Simulation summary

compound  symmetry  method  result
ordered ScMg0.75Zn0.25  P4/mmm, no. 123  DFT-r2SCAN  ρ_calc 3.00 g/cm3; E_compound − E_competing phases 10 meV atom⁻¹; cohesion energy 2.96 eV/atom; total DOS at the Fermi energy 0.83 per eV per atom
Pt4Au5  I4/mmm  vdW-DF-cx  ρ_calc 20.11 g/cm3; E_compound − E_competing phases 44 meV atom⁻¹; total DOS at the Fermi energy 0.72 per eV per atom
Ti4SnC3  P63/mmc  DFT-r2SCAN  ρ_calc 5.76 g/cm3; E_compound − E_competing phases 1 meV atom⁻¹; cohesion energy 6.51 eV/atom; total DOS at the Fermi energy 0.33 per eV per atom
Sc3Si3Zr2  P63/mcm, no. 193  DFT-r2SCAN  ρ_calc 4.24 g/cm3; E_compound − E_competing phases 50 meV atom⁻¹; cohesion energy 5.47 eV/atom; total DOS at the Fermi energy 0.84 per eV per atom
Y3GaS6  Cmc21  DFT-r2SCAN  ρ_calc 3.83 g/cm3; E_compound − E_competing phases -8 meV atom⁻¹; cohesion energy 5.31 eV/atom
Fe2O9S2  Cmce, no. 64  r2SCAN+U  ρ_calc 3.31 g/cm3; E_compound − E_competing phases 36 meV atom⁻¹
Cd2ZnTe3  Imm2  r2SCAN+rVV10  ρ_calc 5.77 g/cm3; E_compound − E_competing phases 6 meV atom⁻¹; cohesion energy 2.49 eV/atom
Y10Ga3Te3  P-62m  r2SCAN+rVV10  ρ_calc 5.82 g/cm3; E_compound − E_competing phases 30 meV atom⁻¹; cohesion energy 4.66 eV/atom; total DOS at the Fermi energy 0.59 per eV per atom
AgCuTe3Ti  C2/m, no. 12  DFT-r2SCAN  ρ_calc 6.61 g/cm3; E_compound − E_competing phases 36 meV atom⁻¹; cohesion energy 3.48 eV/atom
Mg4CdS5  R3m  DFT-r2SCAN  ρ_calc 2.65 g/cm3; E_compound − E_competing phases 29 meV atom⁻¹; cohesion energy 3.74 eV/atom
yttrium oxytelluride (Y2O2Te)  I4/mmm, no. 139  DFT-r2SCAN  ρ_calc 5.84 g/cm3; E_compound − E_competing phases -108 meV atom⁻¹; cohesion energy 6.49 eV/atom
GaPSZn  R3m, no. 160  optB86b-vdW  ρ_calc 4.07 g/cm3; E_compound − E_competing phases 22 meV atom⁻¹
antiperovskite Ca3BiN  Pm-3m  DFT-r2SCAN  ρ_calc 4.89 g/cm3; E_compound − E_competing phases -124 meV atom⁻¹; cohesion energy 3.88 eV/atom
FeO6SbTi  P42nm, no. 102  r2SCAN+U+rVV10  ρ_calc 5.48 g/cm3; E_compound − E_competing phases 6 meV atom⁻¹
HgPm4S2  R-3m, no. 166  r2SCAN+rVV10  ρ_calc 7.38 g/cm3; E_compound − E_competing phases 102 meV atom⁻¹; total DOS at the Fermi energy 0.45 per eV per atom
CeMo2Si2C  P4/mmm  DFT-r2SCAN  ρ_calc 6.97 g/cm3; E_compound − E_competing phases -63 meV atom⁻¹; cohesion energy 5.90 eV/atom; total DOS at the Fermi energy 0.48 per eV per atom
InSb2Se4  R-3m, no. 166  r2SCAN+rVV10  ρ_calc 6.07 g/cm3; E_compound − E_competing phases 90 meV atom⁻¹; cohesion energy 3.05 eV/atom; total DOS at the Fermi energy 0.76 per eV per atom
ordered ZnTe0.5Se0.5  R3m, no. 160  r2SCAN+rVV10  ρ_calc 5.55 g/cm3; E_compound − E_competing phases 31 meV atom⁻¹; cohesion energy 2.79 eV/atom
Ga3Zr  I4/mmm, no. 139  DFT-r2SCAN  ρ_calc 7.25 g/cm3; E_compound − E_competing phases 12 meV atom⁻¹; cohesion energy 4.06 eV/atom; total DOS at the Fermi energy 0.26 per eV per atom
UNi2Si2  I4/mmm  DFT-r2SCAN  ρ_calc 9.15 g/cm3; E_compound − E_competing phases -87 meV atom⁻¹; cohesion energy 5.52 eV/atom; total DOS at the Fermi energy 0.56 per eV per atom
Rb3Se2S  P-62m  r2SCAN+rVV10  ρ_calc 3.37 g/cm3; E_compound − E_competing phases 8 meV atom⁻¹; cohesion energy 2.93 eV/atom
Y6C2N  C2/m  r2SCAN+rVV10  ρ_calc 4.76 g/cm3; E_compound − E_competing phases 21 meV atom⁻¹; cohesion energy 5.86 eV/atom; total DOS at the Fermi energy 0.54 per eV per atom
3R-CuLaO2  -  DFT-r2SCAN  ρ_calc 5.38 g/cm3; E_compound − E_competing phases 19 meV atom⁻¹; cohesion energy 5.87 eV/atom
B35 CoSn  -  DFT-r2SCAN  ρ_calc 8.61 g/cm3; E_compound − E_competing phases 56 meV atom⁻¹; cohesion energy 3.90 eV/atom; total DOS at the Fermi energy 0.49 per eV per atom